First-principles data

Task: estimate the PET-OMat-S (machine-learned potential) result for AgCu2Ga in F-43m.
Answer: min. optical phonon freq. at Γ (imag. as negative) 120.0 cm⁻¹